crystal	symmetry	method	log moment slope with log volume	hydrostatic bulk modulus [GPa]
VRh2Si	Cmcm	r2SCAN meta-GGA	1.35	222